Simulation summary

1. orthorhombic Ga₆NiCo₅ (Cmmm): HISS total magnetic moment per atom 0.53 Bohr magnetons per atom
2. TaFeB4 (P6/mmm), (11-20) surface, 6.2 Å film: PBEsol+SOC total magnetic moment per atom 0.19 Bohr magnetons per atom
3. monoclinic PtSnVS₆ (Cm), sheet, 1L: HSE06+D3(BJ) total magnetic moment per atom 0.11 Bohr magnetons per atom
4. (100)-oriented tetragonal Ga₂TiHf₂ surface (P4/mbm), 3.5 Å slab: DFT (PBEsol) total magnetic moment per atom 0.16 Bohr magnetons per atom
5. Mg2HfFeRh4 (P4/mmm): DFT (PBEsol) total magnetic moment per atom 0.54 Bohr magnetons per atom
6. (101̄1)-oriented rhombohedral NiFe₄ surface (R3̄m), 8.4 Å slab: BEEF-vdW total magnetic moment per atom 2.31 Bohr magnetons per atom
7. IrCo2NiGa4 (R-3m), (11-20) surface, 8.2 Å film: HISS total magnetic moment per atom 0.40 Bohr magnetons per atom
8. Mn3FeB3C (Pm): DFT-LDA total magnetic moment per atom 0.82 Bohr magnetons per atom
9. LuFe4Ge2 (P42/mnm): WC total magnetic moment per atom 0.55 Bohr magnetons per atom
10. (010)-oriented orthorhombic Co₃Si surface (Cmcm), 11.0 Å slab: r2SCAN meta-GGA total magnetic moment per atom 0.98 Bohr magnetons per atom
11. trigonal PbFe₂SrBa₂O₉ (P3̄m1): TM total magnetic moment per atom 0.53 Bohr magnetons per atom
12. monoclinic FeYF₆ (C2/m): DFT-LDA total magnetic moment per atom 0.62 Bohr magnetons per atom
13. Nb2VS6 (P-31m): DFT-LDA total magnetic moment per atom 0.12 Bohr magnetons per atom
14. (110)-oriented L10 FeNi surface (P4/mmm), 8.7 Å slab: r²SCAN+rVV10 total magnetic moment per atom 1.78 Bohr magnetons per atom
15. monoclinic Ni₂Pt₄Fe₃ (C2/m): OFR2 total magnetic moment per atom 1.32 Bohr magnetons per atom
16. (101)-oriented tetragonal RhMn₄Ta₅ surface (P4/mmm), 11.8 Å slab: HSE06 hybrid DFT total magnetic moment per atom 0.38 Bohr magnetons per atom